{"compound": "Ba2YbSbO6", "space_group": "No. 225", "method": "HSE06", "calculated smallest valence-to-conduction band separation at the same k-point [eV]": 4.87}